When an O atom (bonded to 2 In and 1 Zn; to 3 In and 1 Zn without the defect; 1.89 Å from the defect) at interstitial H (charge +1; as a hydroxyl; nearest metals Zn at 2.5 Å, Zn at 2.5 Å, In at 2.6 Å, In at 2.8 Å and In at 3.1 Å) in amorphous InGaZnO4 (a-InGaZnO4) is calculated with HSE06 on r²SCAN geometries (remark: such values missed their lab check; a learned potential made the glass; includes a lasting rearrangement of the glass), the C_Q (e²qQ/h) of ¹⁷O is 4.79 MHz.